First-principles data

## Na16W7TeO32 (P-43m)
DFT-r2SCAN results
ρ_calc: 5.06 g/cm3
E_hull (compound itself excluded from the hull): 9 meV/atom
cohesive energy (E_coh): 5.20 eV per atom

## CsNaLa2Th5Sb8 (P2/m)
r2SCAN+rVV10 results
ρ_calc: 7.30 g/cm3
E_hull (compound itself excluded from the hull): 33 meV/atom
cohesive energy (E_coh): 4.88 eV per atom
DOS at the Fermi level: 0.41 per eV per atom

## IrTe3 (Im-3)
r2SCAN+rVV10 results
ρ_calc: 8.59 g/cm3
E_hull (compound itself excluded from the hull): 265 meV/atom
cohesive energy (E_coh): 3.80 eV per atom
DOS at the Fermi level: 0.66 per eV per atom
experimental value: IrTe3 (phase not stated): density = 9.5 g/cm³ (298 K)

## SnSeS (P3m1)
DFT-r2SCAN results
ρ_calc: 4.88 g/cm3
E_hull (compound itself excluded from the hull): 14 meV/atom
cohesive energy (E_coh): 3.36 eV per atom

## CaAlGeN3 (Cc)
DFT-r2SCAN results
ρ_calc: 4.01 g/cm3
E_hull (compound itself excluded from the hull): -11 meV/atom
cohesive energy (E_coh): 5.08 eV per atom

## Pb3LaRhTi3O12 (R3)
DFT-r2SCAN results
ρ_calc: 8.12 g/cm3
E_hull (compound itself excluded from the hull): 26 meV/atom
cohesive energy (E_coh): 5.79 eV per atom

## Ca2Y2Se5 (P-3m1)
r2SCAN+rVV10 results
ρ_calc: 4.43 g/cm3
E_hull (compound itself excluded from the hull): 45 meV/atom
cohesive energy (E_coh): 5.17 eV per atom

## ZrGe (Fm-3m), no spin
DFT-r2SCAN results
ρ_calc: 6.65 g/cm3
cohesive energy (E_coh): 5.63 eV per atom
DOS at the Fermi level: 0.20 per eV per atom